r2SCAN+rVV10 predicts that tris(dimethylamino)silane adsorbed on methylated a-SiO2 slab modeling SiOCH, bearing 2.8 Si-CH3 groups and 1.4 OH groups per nm² (1.45 nm² cell) (remark: not checked against measurements; one patch of a glass that a learned potential made; the slab may have a lower form) has a molecular adsorption energy (negative if bound) of -0.88 eV. optB88-vdW//r2SCAN+rVV10 gives H2 adsorbed on amorphous Si3N4 with 4.3 NH2 and 4.3 NH per nm², carrying the product of N-H* + Mo(NtBu)2(NMe2)2 → N-Mo(NtBu)2(NMe2)* + HNMe2 (2.33 nm² cell) (remark: not checked against measurements; one patch of a glass that a learned potential made; the slab has a lower form) a molecular adsorption energy (negative if bound) of -0.12 eV. optB88-vdW//r2SCAN+rVV10 predicts that (cyclopentadienyl)tris(dimethylamido)hafnium adsorbed on a full inhibitor layer of 1,3-dimethylimidazol-2-ylidene (bound by IMe + H* → C5H9N2*; 0.8 per nm²) on amorphous HfO2 with 6.7 OH/nm² (1.19 nm² cell) (remark: not checked against measurements; it binds more strongly between the inhibitors; one patch of a glass that a learned potential made) has a molecular adsorption energy (negative if bound) of -1.37 eV. r2SCAN+rVV10 predicts that MoOCl4 adsorbed on a full inhibitor layer of ethanol (bound by EtOH → C2H5O* + ½ H2; 5.9 per nm²) on clean Mo(110) surface (1.54 nm² cell) (remark: not checked against measurements; the adsorbed precursor is ionized, so this holds only at about one per cell) has a molecular adsorption energy (negative if bound) of -2.88 eV. rev-vdW-DF2//r2SCAN+rVV10 gives MoCl5 adsorbed on a full inhibitor layer of 1,2,4-triazole (bound by triazole → C2H2N3* + ½ H2; 5.6 per nm²), less one molecule per cell, on bare TiN(100) (1.78 nm² cell) (remark: not checked against measurements) a molecular adsorption energy (negative if bound) of -1.34 eV. optB88-vdW//r2SCAN+rVV10 predicts that RuO4 adsorbed on a full inhibitor layer of diethyl sulfide (bound by Et2S → C4H9S* + ½ H2; 2.7 per nm²) on clean Cu(111) surface (1.48 nm² cell) (remark: not checked against measurements; the inhibitors move aside, over an unknown barrier) has a molecular adsorption energy (negative if bound) of -2.75 eV. r2SCAN+rVV10 gives HfCl4 adsorbed on a full inhibitor layer of butylamine (bound by BuNH2 → C4H10N* + ½ H2; 2.5 per nm²) on bare Ru(0001) (1.57 nm² cell) (remark: not checked against measurements) a molecular adsorption energy (negative if bound) of -1.03 eV. rev-vdW-DF2//r2SCAN+rVV10 gives bis(ethylcyclopentadienyl)ruthenium adsorbed on a full inhibitor layer of bis(dimethylamino)dimethylsilane (bound by SiMe2(NMe2)2 → SiC6H17N2* + ½ H2; 0.7 per nm²) on clean Co(0001) surface (1.47 nm² cell) (remark: not checked against measurements; the inhibitors move aside, over an unknown barrier) a molecular adsorption energy (negative if bound) of -0.56 eV. HSE06-D3(BJ)//r2SCAN+rVV10 gives MoCl5 adsorbed on a full inhibitor layer of butyl(dimethylamino)dimethylsilane (bound by SiMe2(nBu)(NMe2) + H* → SiC6H15* + C2H7N; 2.7 per nm²), less one molecule per cell, on amorphous Al2O3 with 7.2 OH/nm² (1.11 nm² cell) (remark: not checked against measurements; one patch of a glass that a learned potential made; the reference layer relaxed to a lower form; the slab has a lower form) a molecular adsorption energy (negative if bound) of -1.32 eV. r2SCAN+rVV10 predicts that MoCl5 adsorbed on a full inhibitor layer of methanesulfonic acid (bound by MeSO3H → CH3SO3* + ½ H2; 6.1 per nm²), less one molecule per cell, on clean W(110) surface (1.48 nm² cell) (remark: not checked against measurements) has a molecular adsorption energy (negative if bound) of -2.37 eV. HSE06-D3(BJ)//r2SCAN+rVV10 gives tetrakis(dimethylamido)hafnium adsorbed on a full inhibitor layer of acetylacetone (enol) (bound by Hacac + OH* → C5H7O2* + H2O; 3.1 per nm²) on amorphous Ta2O5 with 4.7 OH/nm² (1.27 nm² cell) (remark: not checked against measurements; one patch of a glass that a learned potential made; the slab has a lower form) a molecular adsorption energy (negative if bound) of -0.89 eV. r2SCAN+rVV10 gives PH3 adsorbed on Si(100)-(2×1):Cl with one Cl per dimer atom (1.18 nm² cell) (remark: not checked against measurements) a molecular adsorption energy (negative if bound) of -0.15 eV.